First-principles data

formula & system & method & remark & mean NN distance dNN of Si [Å] & shortest Si nearest-neighbor distance [Å] & max. Si NN distance [Å] & Si off-centering distance [Å] & mean NN distance dNN of the replaced atom (undoped host) [Å] \\
\hline
rutile GeO2:Si (P42/mnm) with Si_Ge on 6.25% of Ge sites, 2.2×10²¹ cm⁻³ & periodic array of neutral dopants, at the undoped r2SCAN lattice, site symmetry mmm & DFT (r2SCAN) & not checked against measurements & 1.812 & 1.798 & 1.841 & 0.00 & 1.888 \\